First-principles data

Q: What does r2SCAN give for Mg2Pd5Au (Pbam)?
A: The density of states at the Fermi level is 0.73 per eV per atom.

Q: What does r2SCAN give for Y2MnPt4Ga3 (P-4m2)?
A: The density of states at the Fermi level is 0.49 per eV per atom.